{"formula": "3R-MoS2", "sg": "R3m", "case": "-3% biaxial strain in the (0001) plane, other dimensions held", "xc": "PET-MAD-S 1.6+D3(BJ) (machine-learned potential)", "E_strained − E_unstrained [meV atom⁻¹]": 29.98, "mean in-plane stress (negative in compression) [GPa]": -8.956}
{"formula": "zirconium niobium tantalum silicide ZrNb2TaSi8", "sg": "#21", "case": "ε_biax = +3.6% in the (001) plane, all other strains zero", "xc": "PET-OMAD-S (machine-learned potential)", "E_strained − E_unstrained [meV atom⁻¹]": 46.73, "mean in-plane stress (negative in compression) [GPa]": 12.88}
{"formula": "barium titanium oxide BaTiO3", "sg": "#38", "case": "+3% strain along [010], no Poisson relaxation", "xc": "MACE-MPA-0 (machine-learned potential)", "E_strained − E_unstrained [meV atom⁻¹]": 7.027, "σ (uniaxial, tension positive) [GPa]": 5.233}
{"formula": "PbZnSSe", "sg": "#156", "case": "uniaxial [0001] strain of +1.5%", "xc": "LDA", "E_strained − E_unstrained [meV atom⁻¹]": 0.290, "σ (uniaxial, tension positive) [GPa]": 0.262}
{"formula": "Mn-Fe-Ni compound MnFeNi6", "sg": "#123", "case": "uniaxial [001] strain of +1.2%", "xc": "MEAM (force field)", "E_strained − E_unstrained [meV atom⁻¹]": 0.706, "σ (uniaxial, tension positive) [GPa]": 1.676}
{"formula": "ordered In0.5Ga0.5Se0.75Te0.25", "sg": "#156", "case": "(0001) plane strained biaxially by +1%", "xc": "LDA", "E_strained − E_unstrained [meV atom⁻¹]": 1.269, "mean in-plane stress (negative in compression) [GPa]": 0.727}
{"formula": "Mn-Fe-Co compound MnFeCo", "sg": "#107", "case": "+1.12% [100]/[001] shear strain", "xc": "MEAM (force field)", "E_strained − E_unstrained [meV atom⁻¹]": 0.346, "shearing stress [GPa]": 0.847}
{"formula": "Ti7NiSi8", "sg": "Pm", "case": "-2.4% biaxial strain in the (001) plane", "xc": "SevenNet-l3i5 (machine-learned potential)", "E_strained − E_unstrained [meV atom⁻¹]": 14.62, "mean in-plane stress (negative in compression) [GPa]": -6.991}